DFT results

formula	space group	system	theory	remark	result
orthorhombic MoP2 (molybdenum diphosphide)	Cmc21	(100) facet, 9.4 Å film	r2SCAN+rVV10	-	average DOS within approximately ±0.2 eV of the Fermi level 0.591 states/eV per atom
orthorhombic Au1 Ni2 Pt2 Sc1	Imm2	-	HSE	-	average DOS within approximately ±0.4 eV of the Fermi level 0.465 states/eV per atom
ZnTe	F-43m	Pd substituting for Zn, 1 in 16	r²SCAN	doubtful: the moment doesn't fit the electron count, so bands are partly filled on this k-mesh	net spin magnetisation per cell 0.889 Bohr magnetons; largest single-site spin moment (m_max) 0.329 Bohr magnetons
monoclinic N7 Nb4 Zr3	Cm	neutral Zr vacancy (V_{Zr}) (site 2 of 3), 42-atom cell	vdW-DF-cx	-	average DOS within approximately ±0.4 eV of the Fermi level 0.259 states/eV per atom
rhombohedral As1 Ba2 Ge1 Pt6	R-3m	(10-10) facet, 7.7 Å film	r²SCAN	-	average DOS within approximately ±0.2 eV of the Fermi level 0.351 states/eV per atom
Hf2Ni2Au	P4/mbm	(100) surface, 10.4 Å film	LDA	-	vacuum work function 3.99 eV
RuAl2	I4/mmm	Ta substituting for Ru, 1 in 9	r2SCAN+rVV10	doubtful: the moment doesn't fit the electron count, so bands are partly filled on this k-mesh	net spin magnetisation per cell 2.703 Bohr magnetons; largest single-site spin moment (m_max) 0.992 Bohr magnetons
rhombohedral Fe7 V6	R-3m	-	GGA-PBEsol	doubtful	polycrystalline transverse sound velocity 3.897 km s⁻¹; elastic-constant Debye temperature T_D 574.2 K